* RuAl (#221), antisite mixing between the sublattices, long-range order parameter S = 0.75 (S = 1 fully ordered, S = 0 fully random), ferromagnetic starting moments: DFT (PBEsol) typical Al–Al NN distance 2.70 Å, typical separation of Al from its nearest Ru neighbour 2.53 Å, typical Ru–Ru NN distance 2.64 Å